First-principles data

DFT (PBEsol) predicts that ScZrPd4Ga2 in P-6m2, #187 has a resistivity ρ at 300 K of 31.8 micro-ohm cm.

DFT (r2SCAN) predicts that TiMo6Ga in Amm2, #38 has a resistivity ρ at 300 K of 60.8 micro-ohm cm.

DFT (PBEsol) predicts that ScPd2Au in P4/mmm, #123 has a resistivity ρ at 300 K of 13.5 micro-ohm cm.

DFT (PBEsol) gives Ti3MoAl4 in C2/m, #12 a resistivity ρ at 300 K of 25.8 micro-ohm cm.

DFT (r2SCAN) gives HfMoZn4 in F-43m a resistivity ρ at 300 K of 43.2 micro-ohm cm.

DFT (r2SCAN) predicts that LaAu2ZnAl2 in P-3m1, #164 (lattice parameters set to LaAu2ZnGa2 values) has a resistivity ρ at 300 K of 34.1 micro-ohm cm.

DFT (r2SCAN) gives ReGe in P213, #198 a resistivity ρ at 300 K of 96.4 micro-ohm cm.

DFT (r2SCAN) gives ZrInGa2 in I-4m2, #119 (lattice parameters set to ZrInAl2 values) a resistivity ρ at 300 K of 13.7 micro-ohm cm.

DFT (r2SCAN) gives Sr2NiCuAs2 in P-6m2, #187 a resistivity ρ at 300 K of 24.9 micro-ohm cm.

DFT (r2SCAN) predicts that Hf4InGaC2 in P-6m2 has a resistivity ρ at 300 K of 15.8 micro-ohm cm.

DFT (r2SCAN) predicts that NbPd2 in Immm, #71 has a resistivity ρ at 300 K of 12.4 micro-ohm cm.

DFT (PBEsol) gives BaSrZnGe in R3m (remark: doubtful) a resistivity ρ at 300 K of 89.3 micro-ohm cm.

DFT (r2SCAN) gives Sc3N in R-3c, #167 (remark: doubtful) a resistivity ρ at 300 K of 97.5 micro-ohm cm.

DFT (PBEsol) predicts that HfZr2Pd in P4/mmm, #123 has a resistivity ρ at 300 K of 35.1 micro-ohm cm.

DFT (PBEsol) gives Zr2CuB2 in Cmmm, #65 a resistivity ρ at 300 K of 25.2 micro-ohm cm.

DFT (PBEsol) gives Ta2W4Mo in R-3m, #166 a resistivity ρ at 300 K of 4.6 micro-ohm cm.

DFT (r2SCAN) gives monoclinic WP2 (strained +5.4% in shear between [100] and [010]) a resistivity ρ at 300 K of 52.7 micro-ohm cm.

Experimentally, Ag (Fm-3m) has a resistivity of 1.59 μΩ cm (bulk). DFT (r2SCAN) predicts that Ag in Fm-3m, #225 has a resistivity ρ at 300 K of 1.8 micro-ohm cm.

DFT (PBEsol) gives YRu2Ga2B in P4/mmm, #123 a resistivity ρ at 300 K of 28.5 micro-ohm cm.

DFT (r2SCAN) gives Pt2Al in Fm-3m, #225 a resistivity ρ at 300 K of 3.0 micro-ohm cm.

DFT (r2SCAN) gives TaRuNiCu in Pmmm, #47 a resistivity ρ at 300 K of 13.5 micro-ohm cm.

DFT (PBEsol) predicts that TiAl4 in R-3m, #166 has a resistivity ρ at 300 K of 15.2 micro-ohm cm.

DFT (PBEsol) predicts that TaIr2Ga in P4/mmm, #123 has a resistivity ρ at 300 K of 8.2 micro-ohm cm.

DFT (PBEsol) gives ScPt2In in I-4m2 a resistivity ρ at 300 K of 13.8 micro-ohm cm.